First-principles data

| crystal | symmetry | system | theory | result |
|---|---|---|---|---|
| Cu2SiSe3 | Cc | - | AMSET without the carriers' screening of phonons (r2SCAN's bands fitted to HSE06's, with spin-orbit coupling) | AMSET-calculated hole mobility μh at 600 K 44 cm²/(V s); AMSET-calculated p-type power factor maximized over carrier concentration at 600 K 27.4 μW/(cm K²); Seebeck coefficient calculated with AMSET at 600 K and a hole concentration of 10¹⁹ cm⁻³ 429 μV/K; ZT_max (p-type, T = 600 K, κph assumed) 0.92; AMSET hole mobility along the second-best axis at 600 K 21 cm²/(V s); Fröhlich scattering rate for holes in the pristine material at 600 K 51.8 per ps |
| HgMg3Te4 | P-43m | - | AMSET without the carriers' screening of phonons (r2SCAN's bands fitted to HSE06's, with spin-orbit coupling) | AMSET-calculated hole mobility μh at 600 K 9 cm²/(V s); AMSET-calculated p-type power factor maximized over carrier concentration at 600 K 8.0 μW/(cm K²); Seebeck coefficient calculated with AMSET at 600 K and a hole concentration of 10¹⁹ cm⁻³ 420 μV/K; ZT_max (p-type, T = 600 K, κph assumed) 0.36; AMSET hole mobility along the second-best axis at 600 K 9 cm²/(V s); Fröhlich scattering rate for holes in the pristine material at 600 K 220.1 per ps |
| Nowotny–Juza lithium zinc arsenide | - | - | AMSET without the carriers' screening of phonons (r2SCAN's bands fitted to HSE06's, with spin-orbit coupling) | AMSET-calculated hole mobility μh at 600 K 49 cm²/(V s); AMSET-calculated p-type power factor maximized over carrier concentration at 600 K 25.2 μW/(cm K²); Seebeck coefficient calculated with AMSET at 600 K and a hole concentration of 10¹⁹ cm⁻³ 348 μV/K; ZT_max (p-type, T = 600 K, κph assumed) 0.64; AMSET hole mobility along the second-best axis at 600 K 49 cm²/(V s); Fröhlich scattering rate for holes in the pristine material at 600 K 84.2 per ps |
| chalcopyrite BeGeP2 | - | - | AMSET without the carriers' screening of phonons (r2SCAN's bands fitted to HSE06's, with spin-orbit coupling) | AMSET-calculated hole mobility μh at 600 K 142 cm²/(V s); AMSET-calculated p-type power factor maximized over carrier concentration at 600 K 61.7 μW/(cm K²); Seebeck coefficient calculated with AMSET at 600 K and a hole concentration of 10¹⁹ cm⁻³ 423 μV/K; ZT_max (p-type, T = 600 K, κph assumed) 1.51; AMSET hole mobility along the second-best axis at 600 K 144 cm²/(V s); Fröhlich scattering rate for holes in the pristine material at 600 K 23.7 per ps |
| ilmenite-type sodium bismuthate(V) | - | temperature: 600, carriers: holes, doping: 19 | AMSET, without screening, in r2SCAN with spin-orbit coupling | AMSET-calculated hole mobility μh at 600 K 0.0 cm²/(V s); Seebeck coefficient calculated with AMSET at 600 K and a hole concentration of 10¹⁹ cm⁻³ 688 μV/K; AMSET-calculated p-type power factor maximized over carrier concentration at 600 K 1.2 μW/(cm K²) |
| GaZnAsS | R3m | - | AMSET without the carriers' screening of phonons (r2SCAN's bands fitted to HSE06's, with spin-orbit coupling) | AMSET-calculated hole mobility μh at 600 K 54 cm²/(V s); AMSET-calculated p-type power factor maximized over carrier concentration at 600 K 13.7 μW/(cm K²); Seebeck coefficient calculated with AMSET at 600 K and a hole concentration of 10¹⁹ cm⁻³ 312 μV/K; ZT_max (p-type, T = 600 K, κph assumed) 0.43; AMSET hole mobility along the second-best axis at 600 K 78 cm²/(V s); Fröhlich scattering rate for holes in the pristine material at 600 K 73.1 per ps |
| Cd2Si2AsP3 | C2 | - | AMSET without the carriers' screening of phonons (r2SCAN's bands fitted to HSE06's, with spin-orbit coupling) | AMSET-calculated hole mobility μh at 600 K 57 cm²/(V s); AMSET-calculated p-type power factor maximized over carrier concentration at 600 K 23.7 μW/(cm K²); Seebeck coefficient calculated with AMSET at 600 K and a hole concentration of 10¹⁹ cm⁻³ 369 μV/K; ZT_max (p-type, T = 600 K, κph assumed) 0.69; AMSET hole mobility along the second-best axis at 600 K 49 cm²/(V s); Fröhlich scattering rate for holes in the pristine material at 600 K 51.3 per ps |
| SnMgSb2 | I-42d | - | AMSET without the carriers' screening of phonons (r2SCAN's bands fitted to HSE06's, with spin-orbit coupling) | AMSET-calculated hole mobility μh at 600 K 117 cm²/(V s); AMSET-calculated p-type power factor maximized over carrier concentration at 600 K 27.2 μW/(cm K²); Seebeck coefficient calculated with AMSET at 600 K and a hole concentration of 10¹⁹ cm⁻³ 339 μV/K; ZT_max (p-type, T = 600 K, κph assumed) 0.93; AMSET hole mobility along the second-best axis at 600 K 111 cm²/(V s); Fröhlich scattering rate for holes in the pristine material at 600 K 30.1 per ps |
| HgCu2SiS4 | I-42m | temperature: 600, bands: hse06, carriers: holes, doping: 19 | AMSET without the carriers' screening of phonons (r2SCAN's bands fitted to HSE06's, with spin-orbit coupling) | AMSET-calculated hole mobility μh at 600 K 8 cm²/(V s); AMSET hole mobility along the second-best axis at 600 K 8 cm²/(V s); relative contribution of polar optical phonons to hole scattering in the pure crystal at 600 K 95 %; Fröhlich scattering rate for holes in the pristine material at 600 K 203.4 per ps; AMSET-calculated mobility at 600 K for a hole concentration of 10¹⁹ cm⁻³ 7 cm²/(V s); p-type conductivity at p = 10¹⁹ cm⁻³ and 600 K (AMSET) 11 S/cm |
| MgCu2SiTe4 | I-42m | - | AMSET without the carriers' screening of phonons (r2SCAN's bands fitted to HSE06's, with spin-orbit coupling) | AMSET-calculated hole mobility μh at 600 K 96 cm²/(V s); AMSET-calculated p-type power factor maximized over carrier concentration at 600 K 25.7 μW/(cm K²); Seebeck coefficient calculated with AMSET at 600 K and a hole concentration of 10¹⁹ cm⁻³ 360 μV/K; ZT_max (p-type, T = 600 K, κph assumed) 0.93; AMSET hole mobility along the second-best axis at 600 K 93 cm²/(V s); Fröhlich scattering rate for holes in the pristine material at 600 K 32.9 per ps |
| ZnMg2Te3 | Cc | - | AMSET without the carriers' screening of phonons (r2SCAN's bands fitted to HSE06's, with spin-orbit coupling) | AMSET-calculated hole mobility μh at 600 K 15 cm²/(V s); AMSET-calculated p-type power factor maximized over carrier concentration at 600 K 9.7 μW/(cm K²); Seebeck coefficient calculated with AMSET at 600 K and a hole concentration of 10¹⁹ cm⁻³ 412 μV/K; ZT_max (p-type, T = 600 K, κph assumed) 0.44; AMSET hole mobility along the second-best axis at 600 K 14 cm²/(V s); Fröhlich scattering rate for holes in the pristine material at 600 K 143.0 per ps |
| ZnIn2GeN4 | Pc | temperature: 600, bands: hse06, carriers: holes, doping: 19 | AMSET without the carriers' screening of phonons (r2SCAN's bands fitted to HSE06's, with spin-orbit coupling) | AMSET-calculated hole mobility μh at 600 K 11 cm²/(V s); AMSET hole mobility along the second-best axis at 600 K 8 cm²/(V s); relative contribution of polar optical phonons to hole scattering in the pure crystal at 600 K 91 %; Fröhlich scattering rate for holes in the pristine material at 600 K 112.2 per ps; AMSET-calculated mobility at 600 K for a hole concentration of 10¹⁹ cm⁻³ 8 cm²/(V s); p-type conductivity at p = 10¹⁹ cm⁻³ and 600 K (AMSET) 13 S/cm |
| disodium metasilicate | Cmc21 | - | AMSET without the carriers' screening of phonons (r2SCAN's bands fitted to HSE06's, with spin-orbit coupling) | AMSET-calculated hole mobility μh at 600 K 0.0 cm²/(V s); AMSET-calculated p-type power factor maximized over carrier concentration at 600 K 1.3 μW/(cm K²); Seebeck coefficient calculated with AMSET at 600 K and a hole concentration of 10¹⁹ cm⁻³ 608 μV/K; ZT_max (p-type, T = 600 K, κph assumed) 0.08; AMSET hole mobility along the second-best axis at 600 K 0.0 cm²/(V s); Fröhlich scattering rate for holes in the pristine material at 600 K 1153.8 per ps |
| Cd2MgS3 | Imm2 | - | AMSET without the carriers' screening of phonons (r2SCAN's bands fitted to HSE06's, with spin-orbit coupling) | AMSET-calculated hole mobility μh at 600 K 5 cm²/(V s); AMSET-calculated p-type power factor maximized over carrier concentration at 600 K 11.8 μW/(cm K²); Seebeck coefficient calculated with AMSET at 600 K and a hole concentration of 10¹⁹ cm⁻³ 491 μV/K; ZT_max (p-type, T = 600 K, κph assumed) 0.45; AMSET hole mobility along the second-best axis at 600 K 4 cm²/(V s); Fröhlich scattering rate for holes in the pristine material at 600 K 296.3 per ps |
| Be5Te3Se2 | C2 | temperature: 600, bands: hse06, carriers: holes, doping: 19 | AMSET without the carriers' screening of phonons (r2SCAN's bands fitted to HSE06's, with spin-orbit coupling) | AMSET-calculated hole mobility μh at 600 K 68 cm²/(V s); AMSET hole mobility along the second-best axis at 600 K 65 cm²/(V s); relative contribution of polar optical phonons to hole scattering in the pure crystal at 600 K 88 %; Fröhlich scattering rate for holes in the pristine material at 600 K 39.8 per ps; AMSET-calculated mobility at 600 K for a hole concentration of 10¹⁹ cm⁻³ 39 cm²/(V s); p-type conductivity at p = 10¹⁹ cm⁻³ and 600 K (AMSET) 63 S/cm |
| Bi2Se2S | R-3m | - | AMSET without the carriers' screening of phonons (r2SCAN's bands fitted to HSE06's, with spin-orbit coupling) | AMSET-calculated hole mobility μh at 600 K 31 cm²/(V s); AMSET-calculated p-type power factor maximized over carrier concentration at 600 K 10.1 μW/(cm K²); Seebeck coefficient calculated with AMSET at 600 K and a hole concentration of 10¹⁹ cm⁻³ 241 μV/K; ZT_max (p-type, T = 600 K, κph assumed) 0.31; AMSET hole mobility along the second-best axis at 600 K 37 cm²/(V s); Fröhlich scattering rate for holes in the pristine material at 600 K 140.8 per ps |